gas-phase dissociative ionization e⁻ + AlH(OMe)2 → AlH(OMe)⁺ + OCH3 + 2 e⁻ | CCSD(T)//ωB97X-D3(BJ) (remark: not checked against measurements) | 0 K thermochemical threshold energy: 11.80 eV
the gas-phase dissociative ionization e⁻ + Mg(OAc) → Mg⁺ + OAc + 2 e⁻ | ωB97M-V//ωB97X-D3(BJ) (remark: not checked against measurements) | 0 K thermochemical threshold energy: 11.15 eV
gas-phase dissociative ionization e⁻ + MnMe → Mn⁺ + CH3 + 2 e⁻ | ωB97M-V//ωB97X-D3(BJ) (remark: not checked against measurements; a ground state's spin is unsure) | 0 K thermochemical threshold energy: 8.75 eV
the gas-phase dissociative ionization e⁻ + CoF2 → CoF⁺ + F + 2 e⁻ | ωB97M-V//ωB97X-D3(BJ) (remark: not checked against measurements) | 0 K thermochemical threshold energy: 13.96 eV
the gas-phase dissociative ionization e⁻ + NbH5 → NbH4 + H⁺ + 2 e⁻ | PBE0-D3(BJ)//ωB97X-D3(BJ) (remark: not checked against measurements) | 0 K thermochemical threshold energy: 15.91 eV
loss of O⁻ from TaOBr2 on gas-phase electron attachment to leave neutral TaBr2 | PBE0-D3(BJ)//ωB97X-D3(BJ) (remark: not checked against measurements; a ground state's spin is unsure) | 0 K thermochemical threshold energy: 6.55 eV
dissociative ionization of gaseous SiHFBrI into SiHBrI + F⁺ + 2 e⁻ by electron impact | r²SCAN-D4//ωB97X-D3(BJ) (remark: not checked against measurements) | 0 K thermochemical threshold energy: 23.76 eV
gas-phase dissociative electron attachment e⁻ + SeHMe → SeMe⁻ + H | r²SCAN-D4//ωB97X-D3(BJ) (remark: not checked against measurements) | 0 K thermochemical threshold energy: 1.46 eV
MoCl2⁺ + H + 2e⁻ channel in electron ionization of gaseous MoHCl2 | r²SCAN-D4//ωB97X-D3(BJ) (remark: not checked against measurements) | 0 K thermochemical threshold energy: 11.01 eV
gas-phase ion-pair dissociation e⁻ + C2HF3 → C2F3⁺ + H⁻ + e⁻, parent molecule: trifluoroethylene | B2GP-PLYP-D3(BJ)//ωB97X-D3(BJ) (remark: not checked against measurements; a ground state's spin is unsure) | 0 K thermochemical threshold energy: 14.40 eV
dissociative ionization of gaseous ZrOBr into ZrO + Br⁺ + 2 e⁻ by electron impact | PBE0-D3(BJ)//ωB97X-D3(BJ) (remark: not checked against measurements; a ground state's spin is unsure) | 0 K thermochemical threshold energy: 16.01 eV
gas-phase dissociative electron attachment e⁻ + Hguan → CH3CHNHC(N(CH3)2)NCH(CH3)2⁻ + CH3, parent molecule: N,N'-diisopropyl-N'',N''-dimethylguanidine | r²SCAN-D4//ωB97X-D3(BJ) (remark: not checked against measurements) | 0 K thermochemical threshold energy: 2.99 eV
loss of O⁻ from MoO2Cl on gas-phase electron attachment to leave neutral MoOCl | ωB97M-V//ωB97X-D3(BJ) (remark: not checked against measurements; unsure, as CCSD(T) disagrees) | 0 K thermochemical threshold energy: 4.58 eV
loss of F⁻ from PO2F on gas-phase electron attachment to leave neutral PO2 | ωB97M-V//ωB97X-D3(BJ) (remark: not checked against measurements) | 0 K thermochemical threshold energy: 1.82 eV
the gas-phase dissociative ionization e⁻ + ZnMeI → ZnMe⁺ + I + 2 e⁻ | CCSD(T)//ωB97X-D3(BJ) (remark: not checked against measurements) | 0 K thermochemical threshold energy: 10.74 eV
gas-phase dissociative ionization e⁻ + GaH3(NHMe2) → GaH3⁺ (as loosely held pieces) + HNMe2 + 2 e⁻ | B2GP-PLYP-D3(BJ)//ωB97X-D3(BJ) (remark: not checked against measurements) | 0 K thermochemical threshold energy: 11.22 eV
dissociative ionization of gaseous SnHI3 into SnHI2 + I⁺ + 2 e⁻ by electron impact | B2GP-PLYP-D3(BJ)//ωB97X-D3(BJ) (remark: not checked against measurements) | 0 K thermochemical threshold energy: 12.77 eV
the gas-phase dissociative electron attachment e⁻ + TiO(OH) → Ti(OH) + O⁻ | B2GP-PLYP-D3(BJ)//ωB97X-D3(BJ) (remark: not checked against measurements; a ground state's spin is unsure) | 0 K thermochemical threshold energy: 5.69 eV
Mn(OH)2⁺ + O + 2e⁻ channel in electron ionization of gaseous MnO(OH)2 | B2GP-PLYP-D3(BJ)//ωB97X-D3(BJ) (remark: not checked against measurements; spin-contaminated) | 0 K thermochemical threshold energy: 11.62 eV
gas-phase dissociative electron attachment e⁻ + MoO(NMe2) → MoO + NMe2⁻ | B2GP-PLYP-D3(BJ)//ωB97X-D3(BJ) (remark: not checked against measurements) | 0 K thermochemical threshold energy: 3.31 eV
the gas-phase ion-pair formation e⁻ + SiF2ClI → SiF2I⁺ + Cl⁻ + e⁻ | B2GP-PLYP-D3(BJ)//ωB97X-D3(BJ) (remark: not checked against measurements) | 0 K thermochemical threshold energy: 9.27 eV
gas-phase dissociative ionization e⁻ + SiH2(NEt2) → SiH(NEt2)⁺ + H + 2 e⁻ | CCSD(T)//ωB97X-D3(BJ) (remark: not checked against measurements) | 0 K thermochemical threshold energy: 9.96 eV
gas-phase ion-pair formation e⁻ + furan → C4H3O⁺ (SMILES [c]1ccoc1) + H⁻ + e⁻ | ωB97M-V//ωB97X-D3(BJ) (remark: not checked against measurements) | 0 K thermochemical threshold energy: 13.27 eV
reaction CF2ClCF2Cl(g) + e⁻ → CF2Cl⁺(g) + CF2Cl(g) + 2e⁻, parent molecule: 1,2-dichlorotetrafluoroethane | r²SCAN-D4//ωB97X-D3(BJ) | 0 K thermochemical threshold energy: 11.96 eV
dissociative attachment of a free electron to TaCl2Br (gas phase, products TaCl2⁻ and Br) | CCSD(T)//ωB97X-D3(BJ) (remark: not checked against measurements; a ground state's spin is unsure) | 0 K thermochemical threshold energy: 2.37 eV
gas-phase dissociative ionization e⁻ + GaMe2F → GaMeF⁺ + CH3 + 2 e⁻ | r²SCAN-D4//ωB97X-D3(BJ) (remark: not checked against measurements) | 0 K thermochemical threshold energy: 10.34 eV
the gas-phase dissociative ionization e⁻ + YCl3(OH2) → YCl2(OH2)⁺ + Cl + 2 e⁻ | ωB97M-V//ωB97X-D3(BJ) (remark: not checked against measurements) | 0 K thermochemical threshold energy: 11.27 eV
gas-phase dissociative electron attachment e⁻ + SiMeI3 → SiI3⁻ + CH3 | PBE0-D3(BJ)//ωB97X-D3(BJ) (remark: not checked against measurements) | 0 K thermochemical threshold energy: 0.36 eV
gas-phase dissociative ionization e⁻ + Te(iPr)F → Te(iPr) + F⁺ + 2 e⁻ | ωB97M-V//ωB97X-D3(BJ) (remark: not checked against measurements; a structure keeps a stray imaginary mode) | 0 K thermochemical threshold energy: 21.00 eV
gas-phase ion-pair dissociation e⁻ + CuCl2 → CuCl⁺ + Cl⁻ + e⁻ | CCSD(T)//ωB97X-D3(BJ) (remark: not checked against measurements) | 0 K thermochemical threshold energy: 9.09 eV
gas-phase dissociative ionization e⁻ + 2-C4F6 → CF3CCCF2⁺ + F + 2 e⁻, parent molecule: hexafluoro-2-butyne | r²SCAN-D4//ωB97X-D3(BJ) | 0 K thermochemical threshold energy: 13.31 eV
gas-phase dissociative ionization e⁻ + SnMe3(OPh) → SnMe3⁺ + OPh + 2 e⁻ | r²SCAN-D4//ωB97X-D3(BJ) (remark: not checked against measurements) | 0 K thermochemical threshold energy: 9.15 eV